Computed values

lead adatom on aluminum (111) by r²SCAN+rVV10 => distance to the nearest Al atom (at its lowest site) 2.84 Å, height above the clean surface's outermost atom (at its lowest site) 2.28 Å, magnitude of its Hirshfeld spin moment (at its lowest site) 0.00 μB, energy in the hcp hollow less that in the fcc hollow 0.006 eV